DFT results

Task: estimate the r2SCAN result for a (001)-oriented LiMo2SbO8 surface (space group C2/c, no. 15) (outermost layer half a plane of LiO2, subsurface O).
Answer: outer atoms move out from slab middle (O) -0.04 Å and outer atoms move out from slab middle (Li) -0.21 Å